Q: What does r2SCAN give for the (11-20) surface of Li2Mg3Si2 (R-3m)?
A: The surface energy per unit area is 0.81 J m-2.

Task: estimate the r2SCAN result for the (11-22) surface of ThNi2H6 (P6/mmm) (no spin).
Answer: surface energy per unit area 0.97 J m-2

Task: estimate the r2SCAN result for the (102) surface of Na13Pb2 (P-1) (remark: perhaps lowered by a distortion).
Answer: surface energy per unit area 0.24 J m-2

Task: estimate the r²SCAN+rVV10 result for the Cu6I5Br(20-1) surface (Cm, no. 8).
Answer: surface energy per unit area 0.31 J m-2

Q: What does r2SCAN give for the (102) surface of Fe13Rh3 (P4/mmm)?
A: The surface energy per unit area is 2.55 J m-2.

Q: What does r2SCAN give for the Ir3CaSi2(130) surface (Imma, no. 74)?
A: The surface energy per unit area is 1.94 J m-2.

Task: estimate the r²SCAN+rVV10 result for the Rb2Te2(11-21) surface (P-62m, no. 189).
Answer: surface energy per unit area 0.29 J m-2

Q: What does r2SCAN give for the Ni9ZnO10(2-21) surface (P-1, no. 2)?
A: The surface energy per unit area is 1.10 J m-2.

Task: estimate the r2SCAN result for the ordered Ba0.75Sr0.25O(310) surface (Pm-3m, no. 221).
Answer: surface energy per unit area 0.56 J m-2

Q: What does r2SCAN give for the Ga3Fe2Mn(310) surface (C2/m, no. 12)?
A: The surface energy per unit area is 1.24 J m-2.

Task: estimate the r2SCAN result for the Ta3Li2N5(20-1) surface (C2/m, no. 12).
Answer: surface energy per unit area 1.33 J m-2

Q: What does r²SCAN+U give for the (010) surface of NiWO4 (P2/c)?
A: The surface energy per unit area is 0.78 J m-2.